Calculated properties

At the DFT (PBEsol) level, TiCo5Ge4 (P4/mmm, tetragonal) shows a total magnetic moment per atom of 0.3 μB per atom.

According to hybrid DFT (HSE06), CaTiCl5 (C2/c, monoclinic) has a total magnetic moment per atom of 0.1 μB per atom.

At the DFT (r2SCAN) level, Au6Mn5 (Immm, orthorhombic) (external pressure of 4 GPa) shows a total magnetic moment per atom of 0.4 μB per atom.

According to r2SCAN+rVV10, Cu2GaFeO4 (P-6m2, hexagonal) (shear strain of +2.25% between the [1-100] and [0001] directions) has a total magnetic moment per atom of 0.6 μB per atom.

At the optB86b-vdW level, Pd3CoPtNi7 (Pmm2, orthorhombic) shows a total magnetic moment per atom of 0.7 μB per atom.

According to hybrid DFT (HSE06), CrP2Se6 (R3, rhombohedral) (biaxially strained by +3% in the (0001) plane) has a total magnetic moment per atom of 0.2 μB per atom.

According to DFT (PBEsol), Ce2FeGe4 (Amm2) (-1% uniaxial strain along [100]) has a total magnetic moment per atom of 0.1 μB per atom.

According to DFT (PBEsol), Fe4IrCoSi2 (P-4m2, tetragonal) has a total magnetic moment per atom of 1.2 μB per atom.

At the HLE17 level, CuCrO4 (Cmcm, orthorhombic) shows a total magnetic moment per atom of 0.2 μB per atom.

According to PBEsol+SOC, Co3Pt2 (P-3m1, trigonal) (biaxially strained by -0.75% in the (0001) plane) has a total magnetic moment per atom of 1.1 μB per atom.

At the DFT (PBEsol) level, BaCrF6 (Fm-3m, cubic) (UUD spin structure) shows a total magnetic moment per atom of 0.1 μB per atom.

At the DFT (PBEsol) level, CrGa (I41/amd, tetragonal) (remark: not the ground state) shows a total magnetic moment per atom of 1.0 μB per atom.

According to N12, CoPt6Sn (P4/mmm, tetragonal) (biaxially strained by -1% in the (001) plane) has a total magnetic moment per atom of 0.4 μB per atom.

According to DFT (PBEsol), GdSH (P4/nmm) has a total magnetic moment per atom of 2.3 μB per atom.

According to DFT (r2SCAN), Sc3CrN4 (P2/c, monoclinic) (remark: not the ground state) has a total magnetic moment per atom of 0.4 μB per atom.

At the HSE06+D3(BJ) level, CuS2C2O6F6 (P-1) (-0.5% uniaxial strain along [010]) shows a total magnetic moment per atom of 0.1 μB per atom.